Calculated properties

H interstitial in low-density amorphous InGaZnO4 (5.24 g/cm³), mean over sites by HSE (remark: a learned potential made the glass; not checked against measurements; the RPA puts such levels lower in energy) => thermodynamic transition level (+1/-1) below EC (only the hydride considered at q = -1) -0.75 eV